Simulation summary

1. FeAsO4 (C2), neutral As-on-Fe antisite, 24-atom cell: r2SCAN net spin magnetisation per cell 5 Bohr magnetons, largest atomic spin magnetic moment 3.890 Bohr magnetons
2. PbB2ZrO6 (R-3), lead-site gallium (GaPb), 1 in every 7 substituted: PBEsol net spin magnetisation per cell 1 Bohr magnetons, largest atomic spin magnetic moment 0.361 Bohr magnetons
3. NiAs-type MgSe, neutral vacancy on the magnesium sublattice (VMg), 36-atom simulation cell: PBEsol (remark: doubtful: the moment doesn't fit the electron count, so bands are partly filled on this k-mesh) net spin magnetisation per cell 0.773 Bohr magnetons, largest atomic spin magnetic moment 0.082 Bohr magnetons
4. RuOsTe4 (P2/m), neutral tellurium-on-osmium antisite defect (TeOs), 24-atom simulation cell: r2SCAN (remark: doubtful: the moment doesn't fit the electron count, so bands are partly filled on this k-mesh) net spin magnetisation per cell 0.609 Bohr magnetons, largest atomic spin magnetic moment 0.094 Bohr magnetons
5. CoCNO2H5Cl2 (C2/c), neutral N vacancy, 48-atom cell: r2SCAN net spin magnetisation per cell 11 Bohr magnetons, largest atomic spin magnetic moment 2.537 Bohr magnetons
6. Ca3SiO (Imma), Cr substituting for Ca (10-fold site), 16.7% Cr: PBEsol+U net spin magnetisation per cell 4.074 Bohr magnetons, largest atomic spin magnetic moment 3.333 Bohr magnetons
7. Sn2F3Cl (P2_13), neutral vacancy on the chlorine sublattice (VCl), 24-atom simulation cell: r2SCAN net spin magnetisation per cell 1 Bohr magnetons, largest atomic spin magnetic moment 0.027 Bohr magnetons
8. ZrGe2N4 (Cc), zirconium-site indium (InZr), 16.7% In-doped: PBEsol net spin magnetisation per cell 1 Bohr magnetons, largest atomic spin magnetic moment 0.344 Bohr magnetons
9. Nb3V2N5 (P-6m2), neutral vacancy on the vanadium sublattice (v_V), 40-atom simulation cell: HSE06 (remark: doubtful) net spin magnetisation per cell 1.25 Bohr magnetons, largest atomic spin magnetic moment 1.097 Bohr magnetons
10. BaCaMnTe3 (Cmcm), neutral manganese-on-tellurium antisite defect (MnTe) (6-fold site), 36-atom simulation cell: AK13 (remark: not the ground state) net spin magnetisation per cell 33.01 Bohr magnetons, largest atomic spin magnetic moment 4.437 Bohr magnetons
11. AgAlS2 (P3m1), sulfur-site bismuth (BiS) (4-fold site), 5.56% Bi-doped: vdW-DF2 (remark: doubtful: the moment doesn't fit the electron count, so bands are partly filled on this k-mesh) net spin magnetisation per cell 0.776 Bohr magnetons, largest atomic spin magnetic moment 0.190 Bohr magnetons
12. Zn3GeTe2F6 (C2), tellurium-site bismuth (BiTe), 12.5% Bi-doped: Hartree-Fock net spin magnetisation per cell 1 Bohr magnetons, largest atomic spin magnetic moment 0.411 Bohr magnetons
13. Pb3Zr2TiO9 (Cm), lead-site silver (AgPb) (7-fold site), 1 in every 9 substituted: PBEsol net spin magnetisation per cell 1 Bohr magnetons, largest atomic spin magnetic moment 0.314 Bohr magnetons
14. scheelite-type LuVO4 (I4_1/a), lutetium-site tantalum (Ta_Lu), 1 in every 4 substituted: PBEsol+U net spin magnetisation per cell 2 Bohr magnetons, largest atomic spin magnetic moment 0.991 Bohr magnetons
15. CoNi2Ga6 (P-3m1), nickel-site iron (FeNi), 1 in every 8 substituted: r2SCAN (remark: doubtful) net spin magnetisation per cell 1.616 Bohr magnetons
16. YOCl (R-3m), oxygen-site fluorine (FO), 1 in every 8 substituted: rVV10 net spin magnetisation per cell 1 Bohr magnetons, largest atomic spin magnetic moment 0.049 Bohr magnetons